Computed values

GeP4SiZn2 [Pm, No. 6], (1+1) SL by MACE-MPA-0 (machine-learned potential) -> formation energy -0.2 eV per atom
CNVZr [Pmma, No. 51] by r2SCAN-L (remark: doubtful: it includes the strain energy of another functional's geometry) -> formation energy -1.0 eV per atom
AsBGe2 [I-42d, No. 122] by r²SCAN -> formation energy 0.0 eV per atom
NbAlCo4 [F-43m], 1 + 1 superlattice by MS1 (remark: doubtful: it includes the strain energy of another functional's geometry) -> formation energy -0.2 eV per atom